Computed values

When $\mathrm{Va_{Y}}^{×}$ in MgY$_{3}$Sc$_{3}$Se$_{8}$ [R-3m] (30-atom supercell, referenced to the pure elements) is calculated with DFT-PBEsol, the energy of formation is 2.03 eV.

When O substituting for N in Y9In3N2 [P-3m1] (1 in 4) is calculated with DFT-r2SCAN, the energy of substitution is -2.06 eV.

We ran DFT-HSE06 on $\mathrm{Va_{P}}^{×}$ in ordered InP$_{0.25}$As$_{0.5}$Sb$_{0.25}$ [P-42m] (32-atom supercell, referenced to the pure elements) (remark: doubtful: it includes the strain energy of another functional's geometry) and found that its energy of formation is 2.67 eV.

We ran DFT-r2SCAN on uranium trisilicide [Pm-3m] and found that its cell parameter a is 4.007 Å, its crystal density is 8.318 g/cc, its average nearest-neighbor distance is 2.833 Å and its shortest interatomic contact is 2.833 Å. Measurements on USi3 (Pm-3m) find a = 4.04 Å (Cu3Au type) and a density of 8.15 g/cm³ (cubic, theoretical density).